Calculated properties

Compound, Symmetry, Functional, Number of 5d electrons per lanthanum atom in filled states, Centroid of the occupied La 5d PDOS (E_F = 0) [eV], Number of 4f electrons per lanthanum atom in filled states, Centroid of the occupied La 4f PDOS (E_F = 0) [eV], Number of 4d electrons per palladium atom in filled states, Centroid of the occupied Pd 4d PDOS (E_F = 0) [eV]
tetragonal La2MgPd5, "I4mm, tetragonal", DFT-r2SCAN, 2.1, -3.02, 0.2, -2.74, 9.3, -3.29